ruthenium atom in place of scandium at the Σ5 [001](210) symmetric tilt grain boundary in L12 Al₃Sc, substitutional at the most compressed Sc site, one solute per 1.12 nm² by r²SCAN (remark: not checked against measurements) -> segregation energy relative to a substitutional site in bulk Al₃Sc (negative = favorable segregation) -0.73 eV